DFT results

| crystal | case | theory | remark | smallest-magnitude principal value of the ¹⁹⁵Pt hyperfine tensor [MHz] | ¹⁹⁵Pt hyperfine A-tensor eigenvalue of intermediate magnitude [MHz] | ¹⁹⁵Pt hyperfine A-tensor eigenvalue of greatest magnitude [MHz] | core-polarization term of ¹⁹⁵Pt A_iso [MHz] |
|---|---|---|---|---|---|---|---|
| AlN | platinum replacing aluminum, charge -1, spin 1, about Cs symmetry, nucleus: Pt with 4 N at 2.11 to 2.17 Å, part of the defect and with the most spin | HSE06 | transition-metal guests' couplings missed their lab check; much of the isotropic part may be the PAW potential's error; the orbital term is left out, and may be large | -542 | -619 | -846 | -980 |